We ran DFT-PBEsol on PdCs2F3Br (space group Amm2, no. 38) and found that its E_f is -1.94 eV/atom.
When YLi2NaP2 (space group P-3m1, no. 164) is calculated with MACE-MPA-0 (machine-learned potential), the E_f is -0.92 eV/atom.